Calculations on Cd₂Al₈Sb₂AsP₅Se₂ in #6 with HSE06 yield an energy of mixing from CdAl4SbAs3Se and CdAl4SbP3Se in the Pm structure of -0.024 meV/atom.